DFT results

harmonic transition-state theory on optB88-vdW//rev-vdW-DF2 predicts that the reaction Rh(EtCp)(cod)* → Rh(cod)* + (EtCp)* on Rh(111) (cod: 1,5-cyclooctadiene) (remark: the same calculation in rev-vdW-DF2 missed its lab check on barriers; the path may rise further; only an estimate, as no saddle converged) has a log10(k1/s⁻¹), forward step, T = 200 °C of 5.2, a log10(k1/s⁻¹), forward step, T = 300 °C of 6.5, a log10(k1/s⁻¹), forward step, T = 400 °C of 7.4, a log10 kb (s⁻¹ per site, unit coverages) at 300 °C of -11.8 and a log10 of the fraction of gas-phase collisions with the surface that lead to reaction at 300 °C of 0.0. harmonic transition-state theory on optB88-vdW//rev-vdW-DF2 gives the reaction Mo(CH2CHCH2)Cp(CO)* → Mo(CH2CHCH2)(Cp)* + CO* on Mo(321) (remark: the same calculation in rev-vdW-DF2 missed its lab check on barriers; the barrier may be too low, as DFT didn't follow the whole path) a log10(k1/s⁻¹), forward step, T = 200 °C of 6.4, a log10(k1/s⁻¹), forward step, T = 300 °C of 7.6, a log10(k1/s⁻¹), forward step, T = 400 °C of 8.5 and a log10 kb (s⁻¹ per site, unit coverages) at 300 °C of 6.6. harmonic transition-state theory on optB88-vdW//rev-vdW-DF2 predicts that the reaction HCOOH* → CHOH* + O* on Ir(111) (remark: the same calculation in rev-vdW-DF2 missed its lab check on barriers) has a log10(k1/s⁻¹), forward step, T = 200 °C of 2.4, a log10(k1/s⁻¹), forward step, T = 300 °C of 4.0, a log10(k1/s⁻¹), forward step, T = 400 °C of 5.2, a log10 kb (s⁻¹ per site, unit coverages) at 300 °C of 5.6 and a log10 of the fraction of gas-phase collisions with the surface that lead to reaction at 300 °C of -6.3. harmonic transition-state theory on r²SCAN+rVV10//rev-vdW-DF2 predicts that *AlCl2I → *AlClI + *Cl on Al3Ti(110) (Al-terminated) (remark: the same calculation in rev-vdW-DF2 missed its lab check on barriers) has a log10(k1/s⁻¹), forward step, T = 200 °C of 10.3, a log10(k1/s⁻¹), forward step, T = 300 °C of 10.8, a log10(k1/s⁻¹), forward step, T = 400 °C of 11.1, a log10 kb (s⁻¹ per site, unit coverages) at 300 °C of 11.7 and a log10 of the fraction of gas-phase collisions with the surface that lead to reaction at 300 °C of 0.0. harmonic transition-state theory on r²SCAN+rVV10//rev-vdW-DF2 gives the decomposition of surface-bound CH3C(CH2)C(CH2)CH2 to surface-bound CH3C(CH)C(CH2)CH2 and hydrogen adatom on Ru(10-15) (remark: the same calculation in rev-vdW-DF2 missed its lab check on barriers) a log10(k1/s⁻¹), forward step, T = 200 °C of 7.0, a log10(k1/s⁻¹), forward step, T = 300 °C of 8.0, a log10(k1/s⁻¹), forward step, T = 400 °C of 8.8 and a log10 kb (s⁻¹ per site, unit coverages) at 300 °C of 5.4. harmonic transition-state theory on RPBE//rev-vdW-DF2 gives the reaction CoCp2* → Co(Cp)* + (Cp)* on Co(0001) (remark: it probably has a faster way to split; the saddle is mainly another motion than the bond's breaking) a log10(k1/s⁻¹), forward step, T = 200 °C of -3.0, a log10(k1/s⁻¹), forward step, T = 300 °C of -0.4, a log10(k1/s⁻¹), forward step, T = 400 °C of 1.5, a log10 kb (s⁻¹ per site, unit coverages) at 300 °C of -7.1 and a log10 of the fraction of gas-phase collisions with the surface that lead to reaction at 300 °C of -17.6. harmonic transition-state theory on RPBE//rev-vdW-DF2 gives the reaction Ti(CH3NCH2)(N(CH3)2)* → Ti(N(CH3)2)* + CH3NCH2* on Si-terminated C49-TiSi2(021) (axes a < c < b) a log10(k1/s⁻¹), forward step, T = 200 °C of 4.3, a log10(k1/s⁻¹), forward step, T = 300 °C of 6.0, a log10(k1/s⁻¹), forward step, T = 400 °C of 7.1 and a log10 kb (s⁻¹ per site, unit coverages) at 300 °C of 4.9. harmonic transition-state theory on optB88-vdW//rev-vdW-DF2 gives the reaction AlH2Cl* → AlHCl* + H* on Al-terminated RuAl(100) (remark: the same calculation in rev-vdW-DF2 missed its lab check on barriers) a log10(k1/s⁻¹), forward step, T = 200 °C of 3.8, a log10(k1/s⁻¹), forward step, T = 300 °C of 5.5, a log10(k1/s⁻¹), forward step, T = 400 °C of 6.6, a log10 kb (s⁻¹ per site, unit coverages) at 300 °C of 9.2 and a log10 of the fraction of gas-phase collisions with the surface that lead to reaction at 300 °C of 0.0.